Calculated properties

Calculations on a surface O atom (bonded to 2 H and 2 La; donating an H bond to Cl, donating an H bond to O; 0.2 Å above the adsorbate-free surface's top heavy atom) beside intact adsorbed HfCl4 on hydroxylated (0001) slab of hexagonal La2O3 (OH coverage: 10.0 nm⁻²) (at a coverage of 0.83/nm²) with r²SCAN ΔSCF on r²SCAN+rVV10 geometries (remark: its lab check passed, but had no case like this; one of several forms of this termination; the surface is metastable, as it has a lower form; the substrate's O line converged slowly; a bond of the surface opens; a little less sure, as it converged slowly) yield an O 1s BE shift from the substrate signal of 3.99 eV and a screening component of the substrate-referenced oxygen 1s binding-energy shift of 1.80 eV.
Calculations on an O atom (bonded to 2 Ga at 1.84 to 1.86 Å and 1 Zn at 2.06 Å; 2.6 Å from the defect's centre; 3.3 Å into the amorphous InGaZnO4 from the interface) at an O vacancy with 2 N in place of 2 O beside it (charge +5; spin moment 1 μB; 4.0 Å into the amorphous InGaZnO4 from the interface) in a stack of amorphous SiO2 on amorphous InGaZnO4 (model 2) with PBEsol ΔSCF on HSE06 geometries (remark: atoms' shifts narrowly missed their lab check; one small model of the interface; the mean of any spin-split line; includes a wider rearrangement of the stack; an unsure alignment; atoms move off their sites; the defect has rebonded away from its first site) yield an O 1s binding energy shift with respect to the same atom without the defect of 1.55 eV.
With HSE06 ΔSCF, we obtain for an O atom (bonded to 1 H at 0.97 Å and 2 Si at 1.71 to 1.76 Å; bonded to the added H; 2.3 Å into the amorphous SiO2 from the interface) at interstitial H (charge +1; 3.3 Å into the amorphous SiO2 from the interface) in a stack of amorphous Al2O3 on amorphous SiO2 (remark: atoms' shifts narrowly missed their lab check; one small model of the interface; includes this model's interface dipole) an O 1s chemical shift from the average binding energy in the bulk-like region of the amorphous Al2O3 in the absence of the defect of 4.48 eV.
Calculations on an O atom (neighbours Ga at 1.85 Å (which has 5 O), Zn at 1.89 Å (4 O), Ga at 1.97 Å (4 O); 2.52 Å from the defect) at an O vacancy holding one H (charge +1; as H on metal; the missing O was bonded to 2 Ga and 1 Zn; nearest metals Ga at 1.6 Å, Zn at 1.9 Å, Ga at 2.1 Å, Zn at 3.4 Å and Zn at 3.7 Å) in amorphous Ga-Zn-O with Ga:Zn = 2:1 with LAK ΔSCF on r²SCAN geometries (remark: not checked against measurements; a learned potential made the glass; without the cell's charged background, about 0.2 eV higher per unit of positive charge) yield a ΔEB(O 1s) with respect to the pristine-film O average of -0.86 eV.
Calculations on the Si–Si complex (Si_Hf–Si_Hf) in monoclinic hafnium oxide (charge -2, atom: O with 1 Si at 1.66 Å and 2 Hf at 2.30 to 2.39 Å, 1.7 Å from the defect) with HSE06 ΔSCF on r²SCAN geometries (remark: such values missed their lab check) yield an O 1s binding energy shift with respect to the corresponding site in the pristine bulk of -0.57 eV and an O 1s core-level shift with respect to the site-averaged pristine bulk value of -0.31 eV.
Calculations on an O atom (bonded to 2 Hf at 1.90 to 1.94 Å with an angle of 137°; 2.7 Å from the defect's centre; 0.9 Å into the monoclinic HfO2 from the interface) at an O vacancy (charge 0; 3.5 Å into the monoclinic HfO2 from the interface) in a stack of monoclinic HfO2(001) slab supported on non-crystalline SiO2 with PBEsol ΔSCF on HSE06 geometries (remark: atoms' shifts narrowly missed their lab check; one small model of the interface) yield an O 1s binding energy shift with respect to the same atom without the defect of -0.03 eV, an initial-state component of the O 1s CLS vs. the same atom in the defect-free cell of 0.11 eV and an O 1s ΔBE, final-state part (with defect minus without, same atom) of -0.14 eV.
Calculations on an O atom (of a hydroxyl; neighbours Ga at 1.89 Å (which has 4 O), Ga at 1.92 Å (4 O); H at 0.972 Å; 0.97 Å from the defect) at interstitial H (charge +1; as a hydroxyl; nearest metals Ga at 2.4 Å, Ga at 2.5 Å, Ga at 2.9 Å, Ga at 3.1 Å and Zn at 3.3 Å) in amorphous Ga-Zn-O with Ga:Zn = 5:1 with r²SCAN ΔSCF (remark: a learned potential made the glass; without the cell's charged background, about 0.2 eV higher per unit of positive charge) yield a ΔEB(O 1s) with respect to the pristine-film O average of 2.06 eV.
Calculations on the O atom (of those within 4 Å) whose 1s level changes most at an O vacancy holding one H (charge +1) in amorphous Ga-Zn-O with Ga:Zn = 1:5 with LAK ΔSCF on r²SCAN geometries (remark: not checked against measurements; a learned potential made the glass; without the cell's charged background, about 0.2 eV higher per unit of positive charge; some sites include a lasting rearrangement of the glass) yield an average O 1s chemical shift for oxygen bonded to 4 Zn (3 sites, relative to the mean oxygen binding energy in the defect-free film) of 0.30 eV.
Calculations on an O atom (bonded to 3 Si at 1.72 to 1.84 Å; 4.8 Å from the defect's centre; 5.9 Å into the amorphous SiO2 from the other interface) at an O vacancy (charge +2; 4.6 Å into the amorphous SiO2 from the interface) in a stack of SiO2 on 4H-SiC(1-100) with r²SCAN ΔSCF on HSE06 geometries (remark: atoms' shifts narrowly missed their lab check; one small model of the interface; atoms move off their sites; not converged with the cell's size) yield an O 1s chemical shift from the average binding energy in the bulk-like region of the amorphous SiO2 in the absence of the defect of 2.96 eV.
With PBEsol ΔSCF on HSE06 geometries, we obtain for an O atom (bonded to 1 Zn at 1.90 Å and 2 In at 1.99 to 2.08 Å; 2.9 Å from the defect's centre; 1.5 Å into the amorphous In3GaZn2O8 from the interface) at an O vacancy with added 2 H (charge +4; 2.3 Å into the amorphous In3GaZn2O8 from the interface) in a stack of a-Al2O3-coated a-In3GaZn2O8 (remark: atoms' shifts narrowly missed their lab check; one small model of the interface; includes a wider rearrangement of the stack; an unsure alignment; the passivant doesn't stay bonded at the defect; the defect has rebonded away from its first site) an O 1s binding energy shift with respect to the same atom without the defect of 0.38 eV, an initial-state component of the O 1s CLS vs. the same atom in the defect-free cell of 0.30 eV and an O 1s ΔBE, final-state part (with defect minus without, same atom) of 0.08 eV.
Calculations on an O atom (neighbours Ga at 1.87 Å (which has 5 O), Ga at 2.11 Å (3 O), In at 2.23 Å (6 O), In at 2.30 Å (5 O); 2.84 Å from the defect) at an O vacancy holding one H (charge -1; as H on metal; the missing O was bonded to 3 In and 1 Ga; nearest metals Ga at 1.9 Å, In at 2.4 Å, In at 2.6 Å, In at 2.7 Å and In at 3.1 Å) in amorphous In-Ga-O with In:Ga = 1:1 with LAK ΔSCF on r²SCAN geometries (remark: not checked against measurements; a learned potential made the glass; it may ionize in a larger cell; metals trap two of the electrons, and in HSE06 such forms are almost never as stable as charge +1; includes a lasting rearrangement of the glass; without the cell's charged background, about 0.2 eV higher per unit of positive charge) yield a ΔEB(O 1s) with respect to the pristine-film O average of 0.31 eV.
Calculations on an O atom (bonded to 3 Al at 1.74 to 1.85 Å; 2.4 Å from the defect's centre; 3.0 Å into the amorphous Al2O3 from the interface) at an O vacancy (charge 0; 1.9 Å into the amorphous Al2O3 from the interface) in a stack of a-HfO2-coated a-Al2O3 with PBEsol ΔSCF on HSE06 geometries (remark: atoms' shifts narrowly missed their lab check; one small model of the interface) yield an O 1s chemical shift from the average binding energy in the bulk-like region of the amorphous Al2O3 in the absence of the defect of -0.04 eV, an initial-state component of the O 1s binding-energy shift, referenced to the average peak position inside the pristine a-Al2O3 of -0.08 eV and an O 1s binding energy shift arising from final-state effects, relative to the average line inside the amorphous Al2O3 in the absence of the defect of 0.04 eV.